Calculated properties

DFT-r2SCAN gives CaRhIrGa₂ (P4/nmm) (remark: metallic, and in good metals electrons carry most of the heat) a bulk over shear modulus of 3.96, a longitudinal sound speed of 4.38 km/s, a transverse sound speed of 1.90 km/s, a mean sound speed of 2.15 km/s, a Debye temperature of 244 K and a minimum lattice thermal conductivity of 0.66 W/(m K). DFT-r2SCAN gives Nb2FeSi3 (P63/mmc) (remark: metallic, and in good metals electrons carry most of the heat) a bulk over shear modulus of 1.60, a longitudinal sound speed of 7.84 km/s, a transverse sound speed of 4.57 km/s, a mean sound speed of 5.07 km/s, a Debye temperature of 640 K and a minimum lattice thermal conductivity of 1.7 W/(m K). DFT-r2SCAN gives VMn₃Pd₁₂ (P4/mmm) (remark: metallic, and in good metals electrons carry most of the heat) a bulk over shear modulus of 2.60, a longitudinal sound speed of 4.88 km/s, a transverse sound speed of 2.46 km/s, a mean sound speed of 2.76 km/s, a Debye temperature of 334 K and a minimum lattice thermal conductivity of 0.91 W/(m K). DFT-r2SCAN gives LaAuOS (Cmme) a bulk over shear modulus of 2.45, a longitudinal sound speed of 3.95 km/s, a transverse sound speed of 2.03 km/s, a mean sound speed of 2.28 km/s, a Debye temperature of 252 K and a minimum lattice thermal conductivity of 0.61 W/(m K). DFT-r2SCAN gives Sc₄HfIr₅ (P4/mmm) (remark: metallic, and in good metals electrons carry most of the heat) a bulk over shear modulus of 2.25, a longitudinal sound speed of 4.71 km/s, a transverse sound speed of 2.49 km/s, a mean sound speed of 2.78 km/s, a Debye temperature of 324 K and a minimum lattice thermal conductivity of 0.82 W/(m K). DFT-r2SCAN predicts that KH₄F₅ (I4₁/a) has a bulk over shear modulus of 2.12, a longitudinal sound speed of 3.55 km/s, a transverse sound speed of 1.91 km/s, a mean sound speed of 2.14 km/s, a Debye temperature of 275 K and a minimum lattice thermal conductivity of 0.77 W/(m K). r2SCAN+rVV10 predicts that ordered Sn₂Se₂.₅S₀.₅ (C2/m) (remark: metallic, and in good metals electrons carry most of the heat) has a bulk over shear modulus of 1.92, a longitudinal sound speed of 3.27 km/s, a transverse sound speed of 1.81 km/s, a mean sound speed of 2.02 km/s, a Debye temperature of 201 K and a minimum lattice thermal conductivity of 0.43 W/(m K). DFT-r2SCAN predicts that Ba₃Pt₂Au (Cmmm) (remark: metallic, and in good metals electrons carry most of the heat) has a bulk over shear modulus of 2.55, a longitudinal sound speed of 2.71 km/s, a transverse sound speed of 1.38 km/s, a mean sound speed of 1.54 km/s, a Debye temperature of 149 K and a minimum lattice thermal conductivity of 0.32 W/(m K).